formula	case	theory	remark	initial-state O 1s binding-energy shift (relative to its element's mean in the defect-free film) [eV]	initial-state O 1s binding-energy shift (relative to the same atom without the defect) [eV]
amorphous InGaZnO4 (cooled at 270 K/ps)	O atom (bonded to 2 In and 1 Ga; to 3 In and 1 Ga without the defect; 3.45 Å from the defect) at interstitial H (charge -1; as a hydroxyl; nearest metals Zn at 2.4 Å, Ga at 2.4 Å, Ga at 2.8 Å, Ga at 3.4 Å and Ga at 3.6 Å)	r²SCAN	not checked against measurements; a learned potential made the glass; metals trap two of the electrons, and in HSE06 such forms are almost never as stable as charge +1; includes a lasting rearrangement of the glass; without the cell's charged background, about 0.2 eV higher per unit of positive charge; with the core hole its sign may differ	-0.58	-0.89